{"compound": "anatase TiO₂ (I41/amd) with Ce at 3.12% of the Ti positions and a dopant density of 9.1 × 10²⁰ /cm³", "system": "periodically doped with neutral impurities, r2SCAN cell parameters from before doping, excluding SOC", "method": "r2SCAN", "remark": "not checked against measurements", "mean energy of the Ce f level in the conduction band (above the valence band edge) [eV]": 3.09, "bottom of the Ce f level in the conduction band (above the valence band edge) [eV]": 2.78, "top of the Ce f level in the conduction band (above the valence band edge) [eV]": 3.34, "filling of the Ce f level in the conduction band [%]": 0.0, "share on Ce of the Ce f level in the conduction band [%]": 74}